Computed values

Compound, Case, Theory, Remark, Core-level Os 4f7/2 binding-energy shift (relative to Os bonded to 10 C in gaseous OsCp2) [eV]
gaseous osmium tetroxide (OsO4), "Os atom (bonded to 4 O), isolated molecule", RPBE ΔSCF on r2SCAN+rVV10 geometries, "its lab check passed, but lacked some of these elements; functionals disagree widely; less sure for a transition metal in a compound", 8.55